| crystal | space group | functional | result |
|---|---|---|---|
| CeAu2Al2 | P4/nmm | DFT-r2SCAN | rms displacement along one axis at 298 K (Ce) 0.086 Å; rms displacement along one axis at 298 K (Au) 0.095 Å; rms displacement along one axis at 298 K (Al) 0.095 Å |
| Na₆MnO₄ | P6₃mc, hexagonal | r2SCAN+U | rms displacement along one axis at 298 K (Na) 0.125 Å; rms displacement along one axis at 298 K (Mn) 0.090 Å; rms displacement along one axis at 298 K (O) 0.111 Å |